We ran r²SCAN on a Zn atom (bonded to 4 O; 2.87 Å from the defect) at interstitial H (charge -1; as H on metal; nearest metals Ga at 1.6 Å, Zn at 2.9 Å, Ga at 3.2 Å, In at 3.2 Å and Ga at 3.3 Å) in amorphous InGaZnO4 (remark: not checked against measurements; a learned potential made the glass; usually not the lowest form at this charge; without the cell's charged background, about 0.2 eV higher per unit of positive charge; with the core hole its sign may differ) and found that its Zn 1s XPS binding energy shift (initial-state approximation) referenced to the mean of all Zn sites in the defect-free film is -0.34 eV and its Zn 1s binding energy shift without final-state effects, relative to the same atom in the absence of the defect is 0.07 eV.